AsO (Cmc21), at 4.5 GPa
functional: rev-vdW-DF2
electronic density of states near the Fermi level (within about 0.4 eV): 0.253 states/eV per atom

trigonal MoSn3Se8 (P3m1, #156)
functional: HSE06
calculated band gap: 0.00 eV

orthorhombic SrInSn4 (Immm, #71)
functional: r2SCAN
atomic volume: 29.5 Å3/atom

orthorhombic BaCa2Pb (Cmcm, #63)
functional: HSE06
atomic volume: 41.5 Å3/atom